{"compound": "HfO₂/SiO₂/Si₀.₇₅Ge₀.₂₅(001) (channel strained to Si)", "system": "Si atom (bonded to 1 H at 1.50 Å, 2 Si at 2.34 to 2.35 Å and 1 Ge at 2.40 Å; bonded to the added H; 1.5 Å into the Si0.75Ge0.25 from the Si0.75Ge0.25/SiO2 interface at the channel's upper face) at a Si vacancy with added 3 H (charge -1; 3.2 Å into the Si0.75Ge0.25 from the Si0.75Ge0.25/SiO2 interface at the channel's upper face) in a stack", "method": "HSE06 ΔSCF", "remark": "atoms' shifts narrowly missed their lab check; one small model of the interface; the alloy is an ordered stand-in; the frozen core made Si's shifts 12% too large in test molecules", "core-level Si 2p binding-energy shift (relative to the mean line inside the Si0.75Ge0.25 without the defect) [eV]": -0.57}
{"compound": "SiO₂/Si(001) stack", "system": "Si atom (bonded to 3 O at 1.60 to 1.62 Å and 1 Sb at 2.63 Å; bonded to the added Sb; 0.1 Å into the Si from the interface) at a Si dangling bond (backed by three Si, a model of the Pb1 centre) with Sb in place of the Si (charge 0; 0.3 Å into the Si from the interface) in a stack", "method": "r2SCAN ΔSCF on HSE06 geometries", "remark": "atoms' shifts narrowly missed their lab check; one small model of the interface; the frozen core made Si's shifts 12% too large in test molecules", "core-level Si 2p binding-energy shift (relative to the mean line inside the Si without the defect) [eV]": 2.36}